r2SCAN meta-GGA gives La2NiS in Cmcm, orthorhombic a formation energy of -1.30 eV/atom. r2SCAN+rVV10 predicts that ordered Sn0.5Ge0.5Br4 in F-43m, cubic has a formation energy of -0.68 eV/atom. r2SCAN+U gives Nb3V3O8 in P2/m, monoclinic a formation energy of -2.46 eV/atom. r2SCAN meta-GGA gives ScAl5N5 in P3m1 a formation energy of -1.54 eV/atom. r2SCAN meta-GGA predicts that CsRbAgIn3Te6 in C2/c, monoclinic has a formation energy of -0.74 eV/atom. r2SCAN meta-GGA gives LuCu2InTe4 in I-4 a formation energy of -0.56 eV/atom. r2SCAN meta-GGA predicts that La2Ti4O11 in P63 has a formation energy of -3.48 eV/atom. PBE0 gives SrAl4SnTe8 in C2, monoclinic a formation energy of -0.76 eV/atom. r2SCAN meta-GGA gives KYF4 in P4/mmm, tetragonal a formation energy of -4.00 eV/atom. r2SCAN+U gives Mo2O3 in R-3c, rhombohedral a formation energy of -1.93 eV/atom. HSE06 hybrid DFT predicts that half-Heusler TiNiSn has a formation energy of -0.58 eV/atom. r2SCAN meta-GGA predicts that CoSbTe in P2/m, monoclinic has a formation energy of -0.14 eV/atom. HSE06 hybrid DFT gives Al4Ir2O9 in P-3c1, trigonal a formation energy of -2.21 eV/atom. r2SCAN meta-GGA gives HfTaNb2C3N in P4/mmm a formation energy of -0.96 eV/atom. HSE06 hybrid DFT gives SnSe in R-3m a formation energy of -0.39 eV/atom. In the lab, SnSe (Pnma) shows a formation enthalpy of -94.1 kJ/mol (298 K). r2SCAN meta-GGA predicts that Pd5ZnS in P4/mmm has a formation energy of -0.36 eV/atom. r2SCAN meta-GGA gives chalcopyrite CuBSe2 a formation energy of -0.19 eV/atom. r2SCAN meta-GGA gives Tl2GaGe3SiBO12 in I-4, tetragonal a formation energy of -1.97 eV/atom. r2SCAN meta-GGA gives TaWB2 in I-4m2 a formation energy of -0.62 eV/atom. r2SCAN meta-GGA predicts that IrPtP4 in P2_1/c, monoclinic has a formation energy of -0.78 eV/atom. r2SCAN meta-GGA gives Mo4TcSi3 in I4/mcm, tetragonal a formation energy of -0.40 eV/atom. r2SCAN meta-GGA predicts that Hf3CoRh2Bi3 in Pnma, orthorhombic has a formation energy of -0.31 eV/atom. r2SCAN meta-GGA gives V6Pd2Au7N3 in P-3m1 a formation energy of -0.54 eV/atom. r2SCAN+rVV10 gives RhTa13O34 in P-1, triclinic a formation energy of -3.01 eV/atom.